First-principles data

Sr₂AuGa₃Al₄ [P4̄m2, tetragonal]
functional: DFT (r2SCAN)
aluminum 3p occupation number per atom: 2.3
occupied Al 3p band center relative to the Fermi level: -3.36 eV

BaIrZnAl₂ [P4/mmm, tetragonal]
functional: DFT (r2SCAN)
(ρλ)_max (worst transport axis): 29.8 ×10⁻¹⁶ Ω m²
spin polarisation of the current: 15 %

Cs₂Ni₃PdF₁₂ [R3̄m, rhombohedral]
functional: r²SCAN+U
average QTAIM atomic volume of Cs: 37.2 Å3
average QTAIM atomic volume of Ni: 8.6 Å3
average QTAIM atomic volume of Pd: 10.6 Å3
average QTAIM atomic volume of F: 14.0 Å3

ScPd₈Al₂ [Immm, orthorhombic]
functional: DFT (r2SCAN)
ratio of absorption cross-section to particle volume for a small sphere suspended in water at wavelengths of 400 to 700 nm: 15 μm²/μm³
ratio of absorption cross-section to particle volume for a small sphere suspended in water at wavelengths of 700 to 1350 nm: 5.0 μm²/μm³

C₃H₈O₆P₂Zn [P2₁/c, monoclinic]
functional: r²SCAN+rVV10
conduction-band effective mass: 0.82 m_0

Hg(NO₃)(OH) [P2₁/c, monoclinic]
functional: r²SCAN+rVV10
remark: elastically unstable
density ρ: 5.73 g/cm3

MgScS₂ [R3̄m, rhombohedral]
functional: DFT (r2SCAN)
ratio of absorption cross-section to particle volume for a small sphere suspended in water at wavelengths of 400 to 700 nm: 7.3 μm²/μm³
ratio of absorption cross-section to particle volume for a small sphere suspended in water at wavelengths of 700 to 1350 nm: 24 μm²/μm³

YAgAu₂Zn₂ [P3̄m1, trigonal]
functional: DFT (r2SCAN)
shortest Au–Zn bond length: 2.60 angstrom
shortest Ag–Zn bond length: 2.85 angstrom
shortest Y–Au bond length: 3.08 angstrom

LaCoTeO₆ [P312, trigonal]
functional: hybrid DFT (HSE06)
theoretical minimum vertical gap between the valence and conduction bands: 4.49 eV
theoretical E_g^SOC: 4.48 eV

Sc₅HfPd₄ [P4/mmm, tetragonal]
functional: DFT (r2SCAN)
width of the hyperbolic region: 0.00 eV
⟨ε_2^inter⟩ (800–2500 nm): 34

Li₄MnI₆F [F4̄3m, cubic]
functional: DFT (r2SCAN)
Curie temperature (Tc): 206 K
mean-field transition temperature T_MF: 258 K
paramagnetic Curie–Weiss temperature: 258 K
bandwidth of spin-wave excitations: 45 meV

K₂MgSi₄O₁₀ [P1̄, triclinic]
functional: DFT (r2SCAN)
hull distance: 0.0 meV/atom
atomisation energy per atom: 5.88 eV/atom
density ρ: 2.57 g/cm3

Nd₃Cu₄Ge₄ [Immm, orthorhombic]
functional: DFT (r2SCAN)
nearest-neighbour Cu–Cu distance: 2.47 angstrom
shortest Cu–Ge bond length: 2.51 angstrom
shortest Nd–Ge bond length: 3.01 angstrom

K₇Ta(SO₄)₆ [R3̄, rhombohedral]
functional: DFT (r2SCAN)
hull distance: 0.0 meV/atom
atomisation energy per atom: 4.61 eV/atom
density ρ: 2.76 g/cm3
E_form (SOC): -1.985 eV/atom

Y₂Co₂B₂CN [P4mm, tetragonal]
functional: DFT (r2SCAN)
average QTAIM atomic volume of Y: 12.8 Å3
average QTAIM atomic volume of Co: 11.8 Å3
average QTAIM atomic volume of B: 6.7 Å3
average QTAIM atomic volume of C: 15.8 Å3
average QTAIM atomic volume of N: 14.2 Å3

Eu₂AuGe₃ [Fmmm, orthorhombic]
functional: DFT (r2SCAN)
electronic density of states at the Fermi level N(E_F): 0.43 per eV per atom